Computed values

formula & symmetry & system & functional & remark & result \\
\hline
monoclinic hafnium oxide & - & C in an interstitial position, charge +2, atom: C with 2 O at 1.32 to 1.34 Å and 2 Hf at 2.35 to 2.62 Å, part of the defect & HSE06 ΔSCF on r2SCAN geometries & such values missed their lab check & core-level C 1s binding-energy shift (relative to interstitial C at charge +4) -3.15 eV \\
Ru(0001) with one hcp-bound O atom per four top-layer Ru atoms (2×2 periodicity) & - & C atom (in C6H18N3Si; bonded to 3 H and N; one of 6 alike) of reacted SiH(NMe2)3 (split into C6H18N3Si (on O) and H (on Ru)), adsorption density 0.99 nm⁻² & r2SCAN ΔSCF on r2SCAN+rVV10 geometries & not checked against measurements; other products may be lower; the hole is probably overscreened in this small cell & core-level C 1s binding-energy shift (relative to C bonded to 3 H and N in gaseous SiH(NMe2)3, after adding the adsorbate-free surface's work function) 0.27 eV; final-state (screening) part of the C 1s shift (relative to C bonded to 3 H and N in gaseous SiH(NMe2)3, after adding the adsorbate-free surface's work function) -1.43 eV \\
Mo(110)-(2×1)-O (θ = 1/2, 3-fold hollow sites) & - & C atom (in C8H24N4Ta; bonded to 3 H and N; one of 8 alike) of reacted Ta(NMe2)5 (split into C8H24N4Ta (on Mo and O) and C2H6N (on Mo)), adsorption density 0.89 nm⁻² & RPBE ΔSCF on r2SCAN+rVV10 geometries & not checked against measurements; other products may be lower & core-level C 1s binding-energy shift (relative to C bonded to 3 H and N in gaseous Ta(NMe2)5, after adding the adsorbate-free surface's work function) -0.49 eV \\
beta-Si3N4 & P63/m & C on Si's site next to O on N's site, charge +1, on the N site with 3 Si at 1.73 Å, atom: C with 3 N at 1.38 to 1.40 Å, part of the defect & r2SCAN ΔSCF & such values missed their lab check; less sure, as charge may have moved towards the hole & core-level C 1s binding-energy shift (relative to C on Si's site at charge 0) -0.02 eV; final-state (screening) part of the C 1s shift (relative to C on Si's site at charge 0) -0.17 eV \\
amorphous Al₂O₃ with a surface fluorine density of 7.2 nm⁻² & - & C atom (bonded to H and 2 C; one of 3 alike) of intact adsorbed pyridine, adsorption density 0.90 nm⁻² & r2SCAN ΔSCF on r2SCAN+rVV10 geometries & not checked against measurements; one small patch, and a learned potential made the glass; the surface is metastable, as it has a lower form & core-level C 1s binding-energy shift (relative to C bonded to H and 2 C in gaseous pyridine, 1.39 and 1.39 Å from its heavy neighbours) 1.34 eV; initial-state part of the C 1s shift (relative to C bonded to H and 2 C in gaseous pyridine, 1.39 and 1.39 Å from its heavy neighbours) 2.08 eV; final-state (screening) part of the C 1s shift (relative to C bonded to H and 2 C in gaseous pyridine, 1.39 and 1.39 Å from its heavy neighbours) -0.74 eV \\
α-cristobalite SiO₂(101) surface with 4.9 Si-CH₃ groups per nm² & - & C atom (in C2H6N; bonded to 3 H and N; 4.6 Å above the adsorbate-free surface's top heavy atom; one of 2 alike) of reacted Sn(NMe2)4 (split into C7H21N3Sn (with CH3 from the slab, with no bond to the surface) and C2H6N (on Si)), adsorption density 0.61 nm⁻² & PBEsol ΔSCF on r2SCAN+rVV10 geometries & not checked against measurements; other products may be lower & core-level C 1s binding-energy shift (relative to C bonded to 3 H and N in gaseous Sn(NMe2)4) -0.05 eV \\
Si(100)-(2×1) with one OH and one H coadsorbed on each dimer in a non-alternating arrangement along the row & - & C atom (in C4F5; bonded to 2 F and C; 1.9 Å above the adsorbate-free surface's top heavy atom) of reacted hexafluorobutadiene (split into C4F5 (on Si) and F (on Si)), adsorption density 0.85 nm⁻² & PBEsol ΔSCF on r2SCAN+rVV10 geometries & not checked against measurements; other products may be lower; less sure, as electrons probably drifted into a level that the hole pulls down & core-level C 1s binding-energy shift (relative to C bonded to 2 F and C in gaseous C4F6) -2.28 eV \\
hydroxylated monoclinic ZrO2(-111), with 4.5 bridging OH per nm² & - & C atom (in C6H18HfN3; bonded to 3 H and N; one of 6 alike) of the adsorbed product of the step O-H* + Hf(NMe2)4 → O-Hf(NMe2)3* + HNMe2, coverage 0.75 per nm² & HSE06 ΔSCF on r2SCAN+rVV10 geometries & not checked against measurements; the product may have lower forms & core-level C 1s binding-energy shift (relative to C bonded to 3 H and N in gaseous Hf(NMe2)4) -0.90 eV \\